cubic CuFeSc2 in Fm-3m was studied in r2SCAN meta-GGA, where its scandium 3d density of states at the Fermi energy per eV per scandium atom equals 0.83, its iron 3d density of states at the Fermi energy per eV per iron atom equals 0.88 and its copper 3d density of states at the Fermi energy per eV per copper atom equals 0.17.
MnPd2Cu in P4/mmm was studied in r2SCAN meta-GGA, where its CIELAB lightness L* equals 82, its CIELAB red-green coordinate a* equals 0.00, its b* equals -1 and its chroma C* equals 1.